Computed values

An O atom (bonded to H and O, and to Al of the surface) of intact adsorbed H2O2 on bare NiAl(110) (coverage 1.08 per nm²) was studied in r2SCAN+rVV10 (remark: at best metastable, as a reacted form is lower), where its r(O-H) equals 0.98 angstrom, its O-O bond distance equals 1.48 angstrom, its length of the O-Al bond to the substrate equals 2.02 angstrom and its height above the topmost non-hydrogen atom of the adsorbate-free surface equals 2.1 angstrom.